Simulation summary

Crystal	Functional	Energy change from the start [eV]
Si: silicon with 1 As and 1 C added, and 3 Si removed, structure f17f98	PBEsol	0.15
Al2O3: α-Al2O3 with 1 C, 1 N and 1 O added, and 2 Al removed, in charge state −1, structure cd7a25	PBEsol	-1.84
HfO2: monoclinic HfO2 with 3 C and 1 Ti added, and 1 Hf and 1 O removed, in charge state +2, structure 846b5d	r2SCAN	-2.99
SiC: 4H-SiC with 2 N and 1 O added, and 1 C and 1 Si removed, in charge state −1, structure fc7f30	PBEsol	-3.78
Ge: the Ge(001) surface with 3 O and 2 H added, structure cc2a71	PBEsol	-3.16
SiO2: α-quartz with 1 N and 1 O added, structure 6d161e	PBEsol	-0.69